Heusler Co2FeSi, biaxially strained by -1% in the (001) plane | DFT-PBEsol | mass per unit volume 7.800 g cm⁻³ | average nearest-neighbour interatomic distance 2.408 Å | shortest Si–X distance (X in the first shell) 2.408 Å | distance from Si to its farthest first-shell neighbor 2.408 Å | lattice strain perpendicular to the (001) planes 1.691 %
NbO8TiZr2 (I-4, no. 82) | DFT-PBEsol | mass per unit volume 5.786 g cm⁻³ | average nearest-neighbour interatomic distance 1.943 Å | a-axis lattice constant 5.001 Å | c lattice constant 10.35 Å | mean distance between the niobium site and the 4 closest atoms 1.932 Å
ordered CuGa0.5Al0.5O2 (P2/m, no. 10) | DFT-PBEsol | mass per unit volume 5.723 g cm⁻³ | average nearest-neighbour interatomic distance 1.873 Å | a-axis lattice constant 5.054 Å | b-axis length 2.910 Å | c lattice constant 5.921 Å | β angle of the conventional unit cell 106.5 degrees
ordered Na0.5Li0.5BaP (P-62m, no. 189) | DFT-PBE | mass per unit volume 3.672 g cm⁻³ | average nearest-neighbour interatomic distance 3.039 Å | a-axis lattice constant 7.881 Å | c lattice constant 9.245 Å | mean distance between the phosphorus site and the 9 closest atoms 3.181 Å
O6SnTi2 (C2, no. 5) | DFT-PBEsol | mass per unit volume 3.091 g cm⁻³ | average nearest-neighbour interatomic distance 1.822 Å | a-axis lattice constant 9.821 Å | b-axis length 5.533 Å | c lattice constant 6.139 Å | β angle of the conventional unit cell 90.60 degrees
Ge2Si6VW3 (Cm, no. 8) | DFT-PBEsol | mass per unit volume 9.307 g cm⁻³ | average nearest-neighbour interatomic distance 2.590 Å | a-axis lattice constant 7.907 Å | b-axis length 4.546 Å | c lattice constant 9.096 Å | β angle of the conventional unit cell 90.06 degrees
ordered Hf0.5Ti0.5SiO4 (I-4m2, no. 119) | DFT-PBEsol | mass per unit volume 5.555 g cm⁻³ | average nearest-neighbour interatomic distance 1.700 Å | a-axis lattice constant 6.440 Å | c lattice constant 5.917 Å | mean distance between the titanium site and the 8 closest atoms 2.113 Å
In2B5P2Sb5 (Cm) | DFT-PBEsol | mass per unit volume 6.053 g cm⁻³ | average nearest-neighbour interatomic distance 2.199 Å | a-axis lattice constant 16.20 Å | b-axis length 3.505 Å | c lattice constant 9.600 Å | β angle of the conventional unit cell 106.1 degrees
PbS2Zn (P3m1, no. 156) | DFT-r2SCAN | mass per unit volume 5.335 g cm⁻³ | average nearest-neighbour interatomic distance 2.461 Å | a-axis lattice constant 3.898 Å | mean distance between the zinc site and the 4 closest atoms 2.366 Å
BCNb4Te2 (P-3m1, no. 164) | DFT-PBEsol | mass per unit volume 8.400 g cm⁻³ | average nearest-neighbour interatomic distance 2.402 Å | a-axis lattice constant 3.429 Å | c lattice constant 12.61 Å | mean distance between the tellurium site and the 6 closest atoms 2.873 Å
O5SiW (Pm, no. 6) | DFT-PBE | mass per unit volume 4.935 g cm⁻³ | average nearest-neighbour interatomic distance 1.746 Å | a-axis lattice constant 5.107 Å | b-axis length 3.290 Å | c lattice constant 6.330 Å | β angle of the conventional unit cell 112.6 degrees
Se2TaTe2Y (P-6m2, no. 187) | PBE+D3(BJ) | mass per unit volume 7.216 g cm⁻³ | average nearest-neighbour interatomic distance 2.811 Å | a-axis lattice constant 3.837 Å | c lattice constant 12.33 Å | mean distance between the tantalum site and the 6 closest atoms 2.830 Å
PdW (P4/mmm, no. 123) | DFT-PBE | mass per unit volume 15.64 g cm⁻³ | average nearest-neighbour interatomic distance 2.726 Å | a-axis lattice constant 2.726 Å | c lattice constant 4.147 Å | mean distance between the tungsten site and the 12 closest atoms 2.796 Å
LaNO2Ti (I2_12_12_1, no. 24) | DFT-PBEsol | mass per unit volume 6.383 g cm⁻³ | average nearest-neighbour interatomic distance 2.069 Å | a-axis lattice constant 5.582 Å | b-axis length 5.610 Å | c lattice constant 7.735 Å | closest interatomic contact involving titanium 1.927 Å
Mg3Zn5Te8 (Pmm2), Pmm2 order with 58% unlike pairs | DFT-r2SCAN | mass per unit volume 4.843 g cm⁻³ | average nearest-neighbour interatomic distance 2.676 Å | a-axis lattice constant 4.402 Å | b-axis length 17.65 Å | c lattice constant 6.269 Å
cubic O3SrV (Pm-3m, no. 221) | DFT-PBEsol | mass per unit volume 5.579 g cm⁻³ | average nearest-neighbour interatomic distance 2.066 Å | a-axis lattice constant 3.815 Å | mean distance between the vanadium site and the 6 closest atoms 1.907 Å [experiment: a = 3.842 Å (cubic perovskite, powder X-ray diffraction)]
Al4MoTi (Amm2, no. 38) | DFT-r2SCAN | mass per unit volume 4.563 g cm⁻³ | average nearest-neighbour interatomic distance 2.668 Å | a-axis lattice constant 3.927 Å | b-axis length 3.861 Å | c lattice constant 12.08 Å | mean distance between the molybdenum site and the 12 closest atoms 2.798 Å
Sr2Mn2O5 (Pbam), spins alternating (100) planes | DFT-PBEsol | mass per unit volume 5.505 g cm⁻³ | average nearest-neighbour interatomic distance 2.030 Å
anatase-type tin dioxide (I4_1/amd, no. 141) | DFT-PBEsol | mass per unit volume 6.031 g cm⁻³ | average nearest-neighbour interatomic distance 2.067 Å | a-axis lattice constant 4.019 Å | c lattice constant 10.28 Å | closest interatomic contact involving tin 2.067 Å [experiment: SnO2 (tetragonal, hexagonal or orthorhombic): density = 6.95 g/cm³]
AuScZn (Cmcm, no. 63) | DFT-PBEsol | mass per unit volume 9.688 g cm⁻³ | average nearest-neighbour interatomic distance 2.731 Å | a-axis lattice constant 4.382 Å | b-axis length 9.032 Å | c lattice constant 5.323 Å | mean distance between the gold site and the 11 closest atoms 2.869 Å
magnesium silicon arsenide (P3m1, no. 156) | DFT-r2SCAN | mass per unit volume 3.501 g cm⁻³ | average nearest-neighbour interatomic distance 2.375 Å | a-axis lattice constant 4.033 Å | c lattice constant 6.810 Å | mean distance between the silicon site and the 4 closest atoms 2.459 Å
CaO6PbTi2 (Amm2, no. 38) | DFT-PBE | mass per unit volume 5.513 g cm⁻³ | average nearest-neighbour interatomic distance 1.966 Å | a-axis lattice constant 3.757 Å | b-axis length 7.600 Å | closest interatomic contact involving lead 2.378 Å
Li2Ga2Se3Te (P3m1) | PBE+D3(BJ) | mass per unit volume 4.320 g cm⁻³ | average nearest-neighbour interatomic distance 2.477 Å | a-axis lattice constant 4.195 Å | c lattice constant 13.06 Å | mean distance between the lithium site and the 4 closest atoms 2.499 Å
Y2Sc2AlN5 (Cm) | DFT-PBEsol | mass per unit volume 5.006 g cm⁻³ | average nearest-neighbour interatomic distance 2.149 Å | a-axis lattice constant 10.12 Å | b-axis length 4.618 Å | c lattice constant 7.166 Å | β angle of the conventional unit cell 133.7 degrees
Ge2HfO8Si (Pmmm, no. 47) | DFT-PBE | mass per unit volume 6.549 g cm⁻³ | average nearest-neighbour interatomic distance 1.883 Å | a-axis lattice constant 2.940 Å | b-axis length 6.368 Å | c lattice constant 6.500 Å
pyrochlore In2Mn2O7, AFM, alternating (001) planes | DFT-PBEsol | mass per unit volume 6.549 g cm⁻³ | average nearest-neighbour interatomic distance 1.942 Å
InLi3 (Fm-3m, no. 225), under uniaxial strain of +1.5% in the [110] direction | DFT-PBE | mass per unit volume 3.046 g cm⁻³ | average nearest-neighbour interatomic distance 2.875 Å | shortest In–X distance (X in the first shell) 2.878 Å | distance from In to its farthest first-shell neighbor 2.893 Å | average Poisson strain -0.355 %
MoSn2 (P6_222, no. 180) | DFT (LDA) | mass per unit volume 9.863 g cm⁻³ | average nearest-neighbour interatomic distance 2.859 Å | a-axis lattice constant 5.143 Å | c lattice constant 7.351 Å | mean distance between the tin site and the 10 closest atoms 2.929 Å
InB7N8 (Imm2) | PBE+D3(BJ) | mass per unit volume 3.046 g cm⁻³ | average nearest-neighbour interatomic distance 1.502 Å | a-axis lattice constant 2.619 Å | b-axis length 26.64 Å | c lattice constant 4.727 Å | mean distance between the indium site and the 3 closest atoms 1.785 Å
ordered SrHf0.5Zr0.5O3 (P4/mmm, no. 123) | DFT-PBE | mass per unit volume 6.233 g cm⁻³ | average nearest-neighbour interatomic distance 2.250 Å | a-axis lattice constant 4.161 Å | c lattice constant 8.323 Å | mean distance between the strontium site and the 12 closest atoms 2.942 Å
Hf3ZrCAs3 (Amm2) | DFT-PBE | mass per unit volume 9.818 g cm⁻³ | average nearest-neighbour interatomic distance 2.489 Å | a-axis lattice constant 3.631 Å | b-axis length 7.585 Å | c lattice constant 10.61 Å | mean distance between the arsenic site and the 6 closest atoms 2.731 Å
Ru2Ni (P4/nmm) | DFT-PBEsol | mass per unit volume 11.61 g cm⁻³ | average nearest-neighbour interatomic distance 2.550 Å | a-axis lattice constant 2.631 Å | c lattice constant 10.79 Å | first-shell ⟨d⟩ at the Ru site 2.698 Å